First-principles data

## Ru$_2$Ge (Pnma, #62)
DFT-r2SCAN results
ρλ product along the least favorable axis: 18.0 ×10⁻¹⁶ Ω m²

## NbPd$_6$In (P4/mmm, #123)
DFT-r2SCAN results
Nb 4d projected DOS at the Fermi level (states/eV per Nb atom): 0.36
Pd 4d projected DOS at the Fermi level (states/eV per Pd atom): 0.067
In 5s projected DOS at the Fermi level (states/eV per In atom): 0.018
In 5p projected DOS at the Fermi level (states/eV per In atom): 0.32

## Tl$_2$CoF$_6$ (C2/m, #12)
r²SCAN+U results
net magnetic moment μ: 0.00 Bohr magnetons per atom

## GdZrSb (I4/mmm, #139)
r²SCAN+rVV10 results
optical reflectivity R at 450 nm: 41 %
optical reflectivity R at 550 nm: 41 %
optical reflectivity R at 633 nm: 44 %
optical reflectivity R at 650 nm: 44 %